Simulation summary

Compound; Symmetry; System; Method; Remark; Isotropic ¹³⁹La hyperfine coupling a [MHz]; Axial ¹³⁹La hyperfine coupling b (A∥ = a + 2b) [MHz]
hexagonal La2O3; P-3m1; Co on La's site, charge 0, spin 2, about Cs symmetry, nucleus: La with 7 O at 2.37 to 2.83 Å, 3.95 Å from the atom with the most spin, mean of 2 alike; PBEsol on HSE06 geometries; "hardly checked against measurements for such a metal; the isotropic part lacks core polarization"; 5.95; 0.94